When Ca5Sr3(11-20) surface (space group R-3m) (4.0 Å slab) is calculated with DFT (PBEsol), the surface energy γ is 0.5 J/m^2.